intermetallic LuNi4Sn [F-43m], +1% biaxial strain in the (001) plane by CHGNet 0.3.0 (machine-learned potential) => energy difference ΔE with respect to the unstrained lattice 0.757 meV atom⁻¹, average in-plane normal stress (+ tensile, − compressive) 0.918 GPa
Cd2Cl3Br [P3m1] by PBE+D3(BJ) => directional harmonic mean hole mass ⟨1/m_h*⟩⁻¹ 1.079 m_e, Voigt–Reuss–Hill shear modulus 9.49 GPa, isotropic Young's modulus in the Voigt–Reuss–Hill (VRH) scheme 24.56 GPa, elastic constant C11 52.67 GPa, elastic constant C12 20.79 GPa
nickel gallium arsenide Ni2GaAs [Pmn21] by PBE => unit cell dimension a 3.472 Å, unit-cell edge length b 5.451 Å, c 5.848 Å, density 7.864 g/cm³, mean distance to the closest neighbouring atom 2.368 Å
TiTaSiGe [Pmmm], -2% uniaxial strain along [100] by PET-OMAD-S (machine-learned potential) => energy difference ΔE with respect to the unstrained lattice 2.297 meV atom⁻¹, uniaxial stress (tension positive) -2.358 GPa
CdZrO3 (cadmium zirconate) [R3c], +3% uniaxial strain along [1-100] by PBEsol => atomic volume 13 Å3/atom
titanium vanadium silicide TiVSi2 [Cmmm] by PET-OMat-S (machine-learned potential) => atomic volume 14 Å3/atom
In3GaTe2Se2 [P3m1], -0.5% uniaxial strain along [1-100] by SevenNet-0+D3(BJ) (machine-learned potential) => atomic volume 31 Å3/atom
intermetallic Pd5CuSn2 [Pmm2] by MACE-MPA-0 (machine-learned potential) => atomic volume 16 Å3/atom
Pb2ZrSnO6 [P4mm] by PBEsol (remark: without LO-TO splitting) => highest optical phonon frequency at Γ 765 cm⁻¹
indium aluminum arsenide In2Al3As5 [R3m], -4.5% biaxial strain in the (0001) plane by PBEsol => directional harmonic mean hole mass ⟨1/m_h*⟩⁻¹ 0.144 m_e, energy difference ΔE with respect to the unstrained lattice 46.93 meV atom⁻¹, average in-plane normal stress (+ tensile, − compressive) -7.060 GPa
L12 Fe3Ni [Pm-3m], on the lattice of Fe3Ga by PBEsol => net magnetic moment μ 2.1 μ_B/atom
Ge3SiO8 [Cmmm], +1% biaxial strain in the (001) plane by TASK => theoretical electronic band gap 3.8 eV
tantalum vanadium nitride TaVN2 [Imm2] by PBEsol (remark: doubtful: it includes the strain energy of another functional's geometry) => formation energy -1.3 eV per atom
PtNiCu3 [R3m], +3% biaxial strain in the (0001) plane, other dimensions held by EAM (force field) => energy difference ΔE with respect to the unstrained lattice 19.98 meV atom⁻¹, average in-plane normal stress (+ tensile, − compressive) 8.056 GPa
SnSi2Ge3 [I-4m2], -1.5% biaxial strain in the (001) plane by PBEsol => atomic volume 23 Å3/atom
SiIn [P63mc] by r2SCAN+D3(BJ) => theoretical electronic band gap 0.0 eV
SiGeO4 [P21], -3% biaxial strain in the (001) plane by PBE => atomic volume 15 Å3/atom
Cs2LiMnC6N6 [Fm-3m], -3% uniaxial strain along [110] by SevenNet-0 (machine-learned potential) => energy difference ΔE with respect to the unstrained lattice 0.355 meV atom⁻¹, uniaxial stress (tension positive) -0.253 GPa
barium manganese iron oxide Ba2MnFeO6 [P4/mmm], -1.6% uniaxial strain along [100] by PBEsol => c 7.848 Å, density 6.773 g/cm³, mean distance to the closest neighbouring atom 2.099 Å, shortest bond length from O to its first coordination sphere 1.919 Å, longest O bond length in the first coordination shell 1.966 Å, average transverse strain 0.516 %
K2TaNbO6 [R3m] by AM05 (remark: doubtful: it includes the strain energy of another functional's geometry) => formation energy -2.6 eV per atom
intermetallic PtNi2 [P-3m1] by PBEsol => wavenumber of the lowest-lying optical phonon at the Brillouin zone centre (negative if imaginary) 96.04 cm⁻¹
B2 ruthenium monosilicide by PBE => atomic volume 13 Å3/atom
PbGe2SnTe5 [P3m1] by LDA (remark: doubtful: it includes the strain energy of another functional's geometry) => formation energy -0.1 eV per atom
intermetallic RuIrCuPt [P4mm] by PBEsol => atomic volume 14 Å3/atom
intermetallic PdNi6AgIn4 [Pmm2], +2.25% biaxial strain in the (001) plane, other dimensions held by PBEsol => density of states within about 0.4 eV of the Fermi energy 0.807 states/eV per atom
rubidium lithium tin chloride RbLiSn2Cl6 [P4/mmm], at 3 GPa by SevenNet-0 (machine-learned potential) => atomic volume 30 Å3/atom
CrTi3ZrN5 [I4mm], -0.8% biaxial strain in the (001) plane by PBEsol => atomic volume 10 Å3/atom
Mg2SnSiN4 [I-4], +1.5% uniaxial strain along [100] by LDA => c 8.673 Å, density 4.354 g/cm³, mean distance to the closest neighbouring atom 1.875 Å, shortest bond length from Mg to its first coordination sphere 2.058 Å, longest Mg bond length in the first coordination shell 2.104 Å, average transverse strain -0.535 %
SrCaHf2O6 [Fm-3m] by AM05 (remark: doubtful) => directional harmonic mean hole mass ⟨1/m_h*⟩⁻¹ 1.226 m_e
scandium indium aluminum oxide Sc2InAlO6 [R3] by MACE-MPA-0 (machine-learned potential) (remark: without LO-TO splitting) => highest optical phonon frequency at Γ 631 cm⁻¹
Hf2S (dihafnium sulfide) [P63/mmc], +0.75% biaxial strain in the (11-20) plane by PBE => density of states within about 0.2 eV of the Fermi energy 0.423 states/eV per atom, energy difference ΔE with respect to the unstrained lattice 1.678 meV atom⁻¹, average in-plane normal stress (+ tensile, − compressive) 1.896 GPa
In3TeSeS [Cm], at 3 GPa by TPSS => m_e* 0.12 m_e